transition-state theory on rev-vdW-DF2//r2SCAN+rVV10 gives the reaction TiBr4 → TiBr3* + Br* at a full inhibitor layer of butanethiol (bound by BuSH → C4H9S* + ½ H2; 5.6 per nm²), less one molecule per cell, on TiN (100), bare (1.78 nm² cell, gas at 10 Pa) (remark: not checked against measurements; an unconfirmed saddle; other bonds change too; the inhibitors move aside, over an unknown barrier; the reference layer relaxed to a lower form; with estimated vibrations) a log10(k_−1/s⁻¹) for the reverse step at 400 °C of 4.4.
transition-state theory on rev-vdW-DF2//r2SCAN+rVV10 predicts that the reaction HfCp(NMe2)3 → C11H22HfN3* + H* (by C-H scission; HfCp(NMe2)3 = (cyclopentadienyl)tris(dimethylamido)hafnium) at a full inhibitor layer of aniline (bound by aniline → C6H6N* + ½ H2; 2.7 per nm²), less one molecule per cell, on bare W(110) (1.48 nm² cell, gas at 10 Pa) (remark: not checked against measurements; an unconfirmed saddle; with estimated vibrations) has a log10(k_−1/s⁻¹) for the reverse step at 250 °C of 2.4 and a log10 of the reactive sticking coefficient at 250 °C of -3.2.
transition-state theory on rev-vdW-DF2//r2SCAN+rVV10 gives the reaction Ru(chd)(CO)3 → Ru(CO)3* + chd* (Ru(chd)(CO)3 = tricarbonyl(1,3-cyclohexadiene)ruthenium) on bare Cu(111) (0.88 nm² cell, gas at 10 Pa) (remark: this method missed its lab check on sticking probabilities; a lower path may exist; a lower, reacted state exists; crowded by its periodic images) a log10(k_−1/s⁻¹) for the reverse step at 250 °C of 6.8 and a log10 of the gross forward rate per site in s⁻¹ at 250 °C, not corrected for the reverse reaction of 4.0.